Computed values

Compound & Case & Theory & Remark & Initial-state O 1s core-level binding energy shift relative to the O average in the defect-free film [eV] & Initial-state O 1s core-level binding energy shift relative to the same atom in the defect-free structure [eV] \\
\hline
amorphous InGaZnO4 generated with a cooling rate of 270 K/ps & O atom (bonded to 2 Ga; 3.07 Å from the defect) at an O vacancy (charge 0; the missing O was bonded to 2 In and 1 Zn; nearest metals Zn at 1.7 Å, In at 1.8 Å, In at 2.3 Å, Ga at 3.2 Å and Ga at 3.2 Å) & r2SCAN & not checked against measurements; a learned potential made the glass; with the core hole its sign may differ & -0.24 & 0.04 \\